* InMgF₅ [C2/c, monoclinic], neutral vacant F site (site 1 of 3), 28-atom supercell: DFT-r2SCAN mean outward shift of the defect site's first shell of neighbours 0.031 Å, largest shift of a host atom 0.280 Å
* Ga₃In₄P₆As [Cm, monoclinic], neutral antisite Ga on the In sublattice (site 4 of 4), 42-atom supercell: DFT-PBEsol mean outward shift of the defect site's first shell of neighbours -0.142 Å, largest shift of a host atom 0.169 Å
* NiTi₅Zr₂Si₈ [Pm, monoclinic], neutral vacant Si site (site 3 of 8), 32-atom supercell: DFT-r2SCAN mean outward shift of the defect site's first shell of neighbours -0.022 Å, largest shift of a host atom 0.157 Å
* VCo9Al2 [P4/mmm], neutral Al-on-V antisite, 48-atom cell: DFT-r2SCAN (remark: doubtful) mean outward shift of the defect site's first shell of neighbours 0.015 Å, largest shift of a host atom 0.018 Å
* Al₃GaSc₂N₆ [P3m1, trigonal], neutral vacant N site (site 3 of 6), 48-atom supercell: DFT-r2SCAN mean outward shift of the defect site's first shell of neighbours 0.030 Å, largest shift of a host atom 0.038 Å
* SnTi₂Mg [P4/mmm, tetragonal], neutral vacant Mg site, 32-atom supercell: DFT-r2SCAN mean outward shift of the defect site's first shell of neighbours -0.052 Å, largest shift of a host atom 0.073 Å
* CuMgPI [Pmm2, orthorhombic], neutral antisite Cu on the P sublattice, 32-atom supercell: DFT-PBEsol mean outward shift of the defect site's first shell of neighbours -0.006 Å, largest shift of a host atom 1.392 Å
* CoLiRb₂Cl₆ [P3̄m1, trigonal], neutral vacant Cl site, 30-atom supercell: DFT-r2SCAN mean outward shift of the defect site's first shell of neighbours 0.200 Å, largest shift of a host atom 0.255 Å